{"compound": "rhombohedral GaInO3", "space_group": "R-3", "system": "hole trapped by its own lattice distortion", "method": "DFT (r2SCAN)", "hopping barrier [eV]": 0.09}